Computed values

Calculations on a free pair of neutral chlorine and bismuth atoms (lowest electronic state found, head-on collision, by centre-of-mass energy) with scalar-relativistic ωB97M-V (remark: not checked against measurements) yield an internuclear separation at closest approach for E = 300 eV of 0.876 angstrom, an internuclear separation at closest approach for E = 1000 eV of 0.629 angstrom and an internuclear separation at closest approach for E = 3000 eV of 0.4376 angstrom.
With scalar-relativistic CCSD(T), we obtain for a free pair of neutral manganese and rhenium atoms (lowest electronic state found, head-on collision, by centre-of-mass energy) (remark: not checked against measurements; lacks spin-orbit coupling, which matters here; less sure, as one determinant describes the pair poorly) an internuclear separation at closest approach for E = 1 eV of 2.121 angstrom and an internuclear separation at closest approach for E = 3 eV of 1.707 angstrom.
With scalar-relativistic CCSD(T), we obtain for a free pair of neutral vanadium and germanium atoms (lowest electronic state found, head-on collision, by centre-of-mass energy) (remark: not checked against measurements) an internuclear separation at closest approach for E = 1 eV of 1.799 angstrom, an internuclear separation at closest approach for E = 3 eV of 1.687 angstrom, an internuclear separation at closest approach for E = 10 eV of 1.494 angstrom, an internuclear separation at closest approach for E = 100 eV of 1.004 angstrom, an internuclear separation at closest approach for E = 300 eV of 0.760 angstrom and an internuclear separation at closest approach for E = 1000 eV of 0.532 angstrom.
Calculations on a free pair of neutral iridium and lead atoms (lowest electronic state found, head-on collision, by centre-of-mass energy) with scalar-relativistic ωB97M-V (remark: not checked against measurements; lacks spin-orbit coupling, which matters here) yield an internuclear separation at closest approach for E = 1 eV of 1.995 angstrom, an internuclear separation at closest approach for E = 3 eV of 1.925 angstrom, an internuclear separation at closest approach for E = 10 eV of 1.777 angstrom, an internuclear separation at closest approach for E = 30 eV of 1.569 angstrom and an internuclear separation at closest approach for E = 100 eV of 1.302 angstrom.
With scalar-relativistic PBE0, we obtain for a free pair of neutral titanium and zinc atoms (lowest electronic state found, head-on collision, by centre-of-mass energy) (remark: not checked against measurements) an internuclear separation at closest approach for E = 1 eV of 2.064 angstrom, an internuclear separation at closest approach for E = 3 eV of 1.841 angstrom, an internuclear separation at closest approach for E = 10 eV of 1.534 angstrom, an internuclear separation at closest approach for E = 30 eV of 1.248 angstrom, an internuclear separation at closest approach for E = 100 eV of 0.965 angstrom and an internuclear separation at closest approach for E = 300 eV of 0.727 angstrom.
With scalar-relativistic CCSD(T), we obtain for an isolated pair of neutral Co and Ba atoms (lowest electronic state found, head-on collision, by centre-of-mass energy) (remark: not checked against measurements) an internuclear separation at closest approach for E = 3000 eV of 0.4525 angstrom.
Calculations on a free pair of neutral beryllium and vanadium atoms (lowest electronic state found, head-on collision, by centre-of-mass energy) with scalar-relativistic MP2 (remark: not checked against measurements) yield an internuclear separation at closest approach for E = 3000 eV of 0.1658 angstrom.
With scalar-relativistic CCSD(T), we obtain for a free pair of neutral lithium and hafnium atoms (lowest electronic state found, head-on collision, by centre-of-mass energy) (remark: not checked against measurements; lacks spin-orbit coupling, which matters here) an internuclear separation at closest approach for E = 1 eV of 1.922 angstrom, an internuclear separation at closest approach for E = 3 eV of 1.608 angstrom, an internuclear separation at closest approach for E = 10 eV of 1.275 angstrom, an internuclear separation at closest approach for E = 30 eV of 1.012 angstrom and an internuclear separation at closest approach for E = 100 eV of 0.741 angstrom.
With scalar-relativistic CCSD(T), we obtain for a free pair of neutral aluminum and chlorine atoms (lowest electronic state found, head-on collision, by centre-of-mass energy) (remark: not checked against measurements) an internuclear separation at closest approach for E = 1 eV of 1.546 angstrom, an internuclear separation at closest approach for E = 3 eV of 1.492 angstrom, an internuclear separation at closest approach for E = 10 eV of 1.365 angstrom, an internuclear separation at closest approach for E = 30 eV of 1.173 angstrom, an internuclear separation at closest approach for E = 100 eV of 0.876 angstrom and an internuclear separation at closest approach for E = 300 eV of 0.622 angstrom.
With scalar-relativistic Hartree-Fock, we obtain for an isolated pair of neutral Ni and Cu atoms (lowest electronic state found, head-on collision, by centre-of-mass energy) (remark: not checked against measurements) an internuclear separation at closest approach for E = 3 eV of 1.806 angstrom, an internuclear separation at closest approach for E = 10 eV of 1.505 angstrom, an internuclear separation at closest approach for E = 30 eV of 1.237 angstrom, an internuclear separation at closest approach for E = 100 eV of 0.971 angstrom, an internuclear separation at closest approach for E = 300 eV of 0.747 angstrom and an internuclear separation at closest approach for E = 1000 eV of 0.531 angstrom.
With scalar-relativistic PBE0, we obtain for a free pair of neutral lithium and scandium atoms (lowest electronic state found, head-on collision, by centre-of-mass energy) (remark: not checked against measurements) an internuclear separation at closest approach for E = 1 eV of 1.825 angstrom, an internuclear separation at closest approach for E = 3 eV of 1.506 angstrom, an internuclear separation at closest approach for E = 10 eV of 1.176 angstrom, an internuclear separation at closest approach for E = 30 eV of 0.919 angstrom, an internuclear separation at closest approach for E = 100 eV of 0.634 angstrom and an internuclear separation at closest approach for E = 300 eV of 0.419 angstrom.
With scalar-relativistic CCSD(T), we obtain for a free pair of neutral calcium and titanium atoms (lowest electronic state found, head-on collision, by centre-of-mass energy) (remark: not checked against measurements; less sure, as one determinant describes the pair poorly) an internuclear separation at closest approach for E = 3 eV of 1.951 angstrom.
Calculations on a free pair of neutral cadmium and hafnium atoms (lowest electronic state found, head-on collision, by centre-of-mass energy) with scalar-relativistic MP2 (remark: not checked against measurements; lacks spin-orbit coupling, which matters here) yield an internuclear separation at closest approach for E = 1 eV of 2.336 angstrom, an internuclear separation at closest approach for E = 3 eV of 2.120 angstrom, an internuclear separation at closest approach for E = 10 eV of 1.798 angstrom, an internuclear separation at closest approach for E = 30 eV of 1.504 angstrom and an internuclear separation at closest approach for E = 100 eV of 1.209 angstrom.
With scalar-relativistic LDA, we obtain for a free pair of neutral calcium and indium atoms (lowest electronic state found, head-on collision, by centre-of-mass energy) (remark: not checked against measurements) an internuclear separation at closest approach for E = 1000 eV of 0.598 angstrom and an internuclear separation at closest approach for E = 3000 eV of 0.4074 angstrom.
Calculations on a free pair of neutral argon and chromium atoms (lowest electronic state found, head-on collision, by centre-of-mass energy) with scalar-relativistic LDA (remark: not checked against measurements) yield an internuclear separation at closest approach for E = 1000 eV of 0.4764 angstrom and an internuclear separation at closest approach for E = 3000 eV of 0.3172 angstrom.
Calculations on a free pair of neutral carbon and selenium atoms (lowest electronic state found, head-on collision, by centre-of-mass energy) with scalar-relativistic r²SCAN (remark: not checked against measurements) yield an internuclear separation at closest approach for E = 1000 eV of 0.3758 angstrom and an internuclear separation at closest approach for E = 3000 eV of 0.2298 angstrom.
With scalar-relativistic MP2, we obtain for a free pair of neutral fluorine and molybdenum atoms (lowest electronic state found, head-on collision, by centre-of-mass energy) (remark: not checked against measurements) an internuclear separation at closest approach for E = 1000 eV of 0.4551 angstrom.
With scalar-relativistic r²SCAN, we obtain for a free pair of neutral boron and xenon atoms (lowest electronic state found, head-on collision, by centre-of-mass energy) (remark: not checked against measurements) an internuclear separation at closest approach for E = 1 eV of 2.108 angstrom, an internuclear separation at closest approach for E = 3 eV of 1.814 angstrom, an internuclear separation at closest approach for E = 10 eV of 1.485 angstrom, an internuclear separation at closest approach for E = 30 eV of 1.209 angstrom, an internuclear separation at closest approach for E = 100 eV of 0.895 angstrom and an internuclear separation at closest approach for E = 300 eV of 0.638 angstrom.
With scalar-relativistic CCSD(T), we obtain for a free pair of neutral oxygen and iodine atoms (lowest electronic state found, head-on collision, by centre-of-mass energy) (remark: not checked against measurements) an internuclear separation at closest approach for E = 1000 eV of 0.4747 angstrom and an internuclear separation at closest approach for E = 3000 eV of 0.3074 angstrom.
With scalar-relativistic CCSD(T), we obtain for a free pair of neutral beryllium and oxygen atoms (lowest electronic state found, head-on collision, by centre-of-mass energy) (remark: not checked against measurements) an internuclear separation at closest approach for E = 1 eV of 0.999 angstrom, an internuclear separation at closest approach for E = 3 eV of 0.960 angstrom, an internuclear separation at closest approach for E = 10 eV of 0.869 angstrom, an internuclear separation at closest approach for E = 30 eV of 0.730 angstrom, an internuclear separation at closest approach for E = 100 eV of 0.501 angstrom and an internuclear separation at closest approach for E = 300 eV of 0.3171 angstrom.
With scalar-relativistic MP2, we obtain for a free pair of neutral palladium and osmium atoms (lowest electronic state found, head-on collision, by centre-of-mass energy) (remark: not checked against measurements; lacks spin-orbit coupling, which matters here) an internuclear separation at closest approach for E = 30 eV of 1.427 angstrom and an internuclear separation at closest approach for E = 100 eV of 1.185 angstrom.
Calculations on a free pair of neutral phosphorus and tin atoms (lowest electronic state found, head-on collision, by centre-of-mass energy) with scalar-relativistic MP2 (remark: not checked against measurements) yield an internuclear separation at closest approach for E = 1000 eV of 0.561 angstrom and an internuclear separation at closest approach for E = 3000 eV of 0.3793 angstrom.
With scalar-relativistic MP2, we obtain for a free pair of neutral nickel and molybdenum atoms (lowest electronic state found, head-on collision, by centre-of-mass energy) (remark: not checked against measurements; less sure, as one determinant describes the pair poorly) an internuclear separation at closest approach for E = 100 eV of 1.012 angstrom and an internuclear separation at closest approach for E = 300 eV of 0.803 angstrom.
Calculations on an isolated pair of neutral S and Kr atoms (lowest electronic state found, head-on collision, by centre-of-mass energy) with scalar-relativistic PBE0 (remark: not checked against measurements) yield an internuclear separation at closest approach for E = 1 eV of 2.353 angstrom, an internuclear separation at closest approach for E = 3 eV of 1.843 angstrom, an internuclear separation at closest approach for E = 10 eV of 1.568 angstrom, an internuclear separation at closest approach for E = 30 eV of 1.321 angstrom, an internuclear separation at closest approach for E = 100 eV of 1.039 angstrom and an internuclear separation at closest approach for E = 300 eV of 0.764 angstrom.